Simulation summary

Q: What does r2SCAN+rVV10 give for the reaction C-C + HBr → C-Br + H-C of one molecule with one C-C bond in hydrogenated amorphous carbon (a-C:H) with 36% H (modelled as C96H54) (at one 1.58 Å bond picked as typical, with the attacked C bonded to 2 H and 2 C, and the leaving C to 1 H and 3 C at angles of 101°, 106° and 113° to the bond, in the product) (remark: the glass is a bond-switching model)?
A: The Bader charge on C at the site of attack is -0.03 e, the atoms-in-molecules (AIM) net charge of the leaving carbon is 0.00 e, the net Bader charge on the reacting molecule's Br is -0.17 e and the net Bader charge on the transferring H is 0.02 e.